| formula | symmetry | system | experimental value | method | remark | result |
|---|---|---|---|---|---|---|
| BP | - | two-dimensional (2D) nanosheet | - | revPBE+D3(BJ) | - | ionization potential 5.05 eV |
| tetragonal Hf4CP4 | I4/mmm | (100) slab, 4.5 Å thick film | - | DFT-PBEsol | - | ionization potential 4.39 eV |
| MoSeTe | Cm | - | - | vdW-DF-C09 | doubtful: it includes the strain energy of another functional's geometry | formation energy -0.42 eV per atom |
| B2 RuAl | Pm-3m | neutral Ru vacancy, 32-atom cell | - | TPSS | - | electronic density of states near the Fermi level (within about 0.4 eV) 0.695 states/eV per atom |
| trigonal TiSSe | P3m1 | neutral Ti vacancy (VTi), supercell of 27 atoms | - | PBE+D3(BJ) | - | electronic density of states near the Fermi level (within about 0.4 eV) 0.341 states/eV per atom |
| NbSe2 | - | neutral Nb vacancy (VNb) in a sheet, supercell of 36 atoms | - | DFT-PBE | - | electronic density of states near the Fermi level (within about 0.4 eV) 0.482 states/eV per atom |
| ZnSe | - | neutral H interstitial (H_i), Zn-rich case, periodic cell with 32 atoms | - | DFT-PBEsol | - | ΔEf 2.18 eV |
| monoclinic ordered Al0.75In0.25P0.5Sb0.5 | Cm | (010) slab, 6.3 Å thick film | - | DFT-r2SCAN | - | ionization potential 5.42 eV |
| trigonal CoPdNi | P3m1 | (11-20) slab, 7.8 Å thick film | - | vdW-DF2 | doubtful: it includes the strain energy of another functional's geometry | surface energy γ 1.35 J m⁻² |
| orthorhombic ordered In0.5Ga0.5P0.5Sb0.5 | Pmc21 | - | - | DFT-r2SCAN | - | calculated band gap 0.64 eV |
| orthorhombic Pb6SeSTe4 | Cmmm | - | - | TPSS | doubtful: the gap is so narrow that the bands may be inverted | electron effective mass m* 0.16 m0 |
| 4H-SiC | P63mc | (10-10) slab, 10.7 Å film with H-terminated surfaces | bulk SiC (4H, P63mc): band gap 3.26 eV (below 5 K) | PBE0@PBE | - | calculated band gap 4.23 eV |